{"compound": "Cr2Te3", "space_group": "R-3", "method": "MACE-MPA-0 (machine-learned potential)", "elastic stiffness coefficient c44 [GPa]": 29.66, "polycrystalline Poisson's ratio ν (Hill average)": 0.245, "longitudinal sound velocity vl (polycrystalline) [km/s]": 3.458, "polycrystalline shear wave velocity [km/s]": 2.010, "elastic-constant Debye temperature TD [K]": 224.9}
{"compound": "AlRhTi", "space_group": "P3m1", "method": "MACE-MPA-0 (machine-learned potential)", "elastic stiffness coefficient c44 [GPa]": 31.36, "polycrystalline Poisson's ratio ν (Hill average)": 0.360, "longitudinal sound velocity vl (polycrystalline) [km/s]": 4.661, "polycrystalline shear wave velocity [km/s]": 2.178, "elastic-constant Debye temperature TD [K]": 295.1}